Compound; Symmetry; Case; Method; Remark; ⁵⁷Fe Fermi contact coupling [MHz]; Iron-57 axial hyperfine constant (A∥ − A_iso)/2 [MHz]
monoclinic HfO2; P2_1/c; interstitial iron atom (Fe_i), charge +2, spin 2, about Ci symmetry, nucleus: Fe with 4 O at 1.94 to 1.98 Å and 2 Hf at 2.54 Å, part of the defect and with the most spin; r2SCAN on HSE06 geometries; "transition-metal guests' couplings missed their lab check; the orbital term is left out, and may be large"; -8.38; -4.70
diamond cubic Si; Fd-3m; interstitial Fe, charge 0, spin 1, about Td symmetry, nucleus: Fe with 10 Si at 2.39 to 2.74 Å, part of the defect and with the most spin; DD-PBE0 on HSE06 geometries; "transition-metal guests' couplings missed their lab check; the orbital term is left out, and may be large"; -16.9; 0.00
wurtzite GaN; P63mc; Fe on Ga's site next to interstitial H, charge 0, spin 2, about Cs symmetry, nucleus: Fe with 1 H at 1.87 Å and 3 N at 1.93 to 1.94 Å, part of the defect and with the most spin; DD-PBE0 on HSE06 geometries; "transition-metal guests' couplings missed their lab check; the orbital term is left out, and may be large"; -16.6; -4.81
4H-SiC; -; iron atom occupying a silicon lattice site (FeSi), 4H polytype, charge +1, spin 3/2, on the hexagonal site of Si, about C3v symmetry, nucleus: Fe with 4 C at 1.94 to 1.95 Å, part of the defect and with the most spin; HSE06; "transition-metal guests' couplings missed their lab check; the ground state is unsure; the orbital term is left out, and may be large"; -8.64; 3.23
anatase TiO2; -; iron atom occupying a titanium lattice site (FeTi), charge +2, spin 2, about Cs symmetry, nucleus: Fe with 6 O at 1.78 to 1.90 Å, part of the defect and with the most spin; r2SCAN on HSE06 geometries; "transition-metal guests' couplings missed their lab check; a lower, rearranged state exists; the orbital term is left out, and may be large"; -10.3; 0.35
α-quartz SiO2; -; iron atom occupying a silicon lattice site (FeSi), charge 0, spin 2, about C2 symmetry, nucleus: Fe with 4 O at 1.74 to 1.76 Å, part of the defect and with the most spin; r2SCAN on HSE06 geometries; "transition-metal guests' couplings missed their lab check; the orbital term is left out, and may be large"; -12.8; 3.14
rutile SnO2; P42/mnm; Fe on Sn's site, charge 0, spin 2, about D2h symmetry, nucleus: Fe with 6 O at 1.91 to 2.06 Å, part of the defect and with the most spin; PBEsol on HSE06 geometries; "transition-metal guests' couplings missed their lab check; the orbital term is left out, and may be large"; -14.2; 3.11